Simulation summary

formula	symmetry	case	functional	result
rhombohedral Be1 Co3 Ta2	R-3m	constrained to the Ta$_{2}$BeNb$_{3}$ lattice	PBEsol+SOC	density of states within about 0.2 eV of the Fermi level 1.901 states/eV per atom; largest spin moment on one atom 1.599 μB; largest orbital moment on one atom, in size 0.149 μB
trigonal As1 P1	P-3m1	-	HSE06+D3(BJ)	density of states within about 0.2 eV of the Fermi level 0.113 states/eV per atom